compound, system, theory, remark, result
"Si0.5Ge0.5(100) with Si–OH and Ge–H on every dimer, alternating sides along the dimer row", "Cl atom (in Cl5Si2; bonded to Si; one of 5 alike) of the adsorbed product of the step O-H* + Si2Cl6 → O-Si(SiCl3)Cl2* + HCl (SiCl3 = trichlorosilyl), at a coverage of 0.82/nm²", PBEsol ΔSCF on r²SCAN+rVV10 geometries, "its lab check passed, but had no case like this; one random arrangement of the alloy; the product may have lower forms", "Cl 2p3/2 binding energy (referenced to the vacuum level of the adsorbate-free surface, calibrated to one measured line) 204.80 eV"
"HfO2(-111) (monoclinic, hydroxylated, 2.3 terminal OH nm⁻² + 2.3 bridging OH nm⁻²)", "Cl atom (in Cl2P; bonded to P, and to Hf of the surface) of reacted PCl3 (split into Cl2P (on Hf and O) and Cl (on Hf)), at a coverage of 0.76/nm²", r²SCAN ΔSCF on r²SCAN+rVV10 geometries, "its lab check passed, but had no case like this; other products may be lower", "Cl 2p3/2 binding energy (referenced to the vacuum level of the adsorbate-free surface, calibrated to one measured line) 204.27 eV"
bare m-ZrO2(-111) surface, "Cl atom (bonded to Al, and to Zr of the surface; one of 2 alike) of intact adsorbed AlCl3, at a coverage of 0.75/nm²", HSE06 ΔSCF on r²SCAN+rVV10 geometries, "its lab check passed, but had no case like this; at best metastable, as a reacted form is lower", "Cl 2p3/2 binding energy (referenced to the vacuum level of the adsorbate-free surface, calibrated to one measured line) 204.37 eV"
"hydroxylated wurtzite ZnO(0001), with 5.6 bridging OH per nm²", "Cl atom (in Cl2Ga; bonded to Ga, and to Zn of the surface) of the adsorbed product of the step O-H* + GaCl3 → O-GaCl2* + HCl, coverage 0.92 per nm²", PBEsol ΔSCF on r²SCAN+rVV10 geometries, "its lab check passed, but had no case like this; the slab has an unscreened polarization field; the slab's own field lowers the top's lines by roughly 0.2 eV against the substrate's; the product may have lower forms", "Cl 2p3/2 binding energy (referenced to the vacuum level of the adsorbate-free surface, calibrated to one measured line) 202.48 eV"
clean β-Ga2O3(010) slab, "Cl atom (bonded to Ga of the surface) of reacted AlCl3 (split into AlCl2 (on Ga and O) and Cl (on Ga)), at a coverage of 0.73/nm²", r²SCAN ΔSCF on r²SCAN+rVV10 geometries, "its lab check passed, but had no case like this; the surface is metastable, as it has a lower form; other products may be lower", "Cl 2p3/2 binding energy (referenced to the vacuum level of the adsorbate-free surface, calibrated to one measured line) 204.27 eV"
"fluorinated α-Al2O3(1-102), with 8.2 terminal F and 8.2 bridging F per nm²", "Cl atom (in Cl3Hf; bonded to Hf; one of 3 alike) of reacted HfCl4 (split into Cl3Hf (on F) and Cl (on Al)), coverage 0.82 per nm²", HSE06 ΔSCF on r²SCAN+rVV10 geometries, "its lab check passed, but had no case like this; the surface is metastable, as it has a lower form; other products may be lower", "Cl 2p3/2 binding energy (referenced to the vacuum level of the adsorbate-free surface, calibrated to one measured line) 207.52 eV"
half-monolayer (2×1) phase of O in triply coordinated sites on W(110), "Cl atom (in Cl3Hf; bonded to Hf, and to W of the surface) of reacted HfCl4 (split into Cl3Hf (on O and W) and Cl (on W)), at a coverage of 0.88/nm²", PBEsol ΔSCF on r²SCAN+rVV10 geometries, "its lab check passed, but had no case like this; other products may be lower", BE(Cl 2p3/2) relative to the Fermi edge with single-line experimental calibration 199.06 eV